{"compound": "4H-silicon carbide", "system": "Co_Si defect, 4H polytype, Si(h) site, q = +1, no phonon-carrier scattering, defect concentration 1×10²⁰ cm⁻³", "method": "PBEsol (partly with r²SCAN force constants) + T-matrix and Boltzmann transport", "remark": "the same calculation in r2SCAN missed its lab check on dopants that give free carriers; the defect's scattering is probably a little low; from a small supercell, whose images affect the defect strongly", "phonon thermal conductivity normal to the c-axis at room temperature [W/(m K)]": 229, "κL ∥ c at room temperature [W/(m K)]": 207}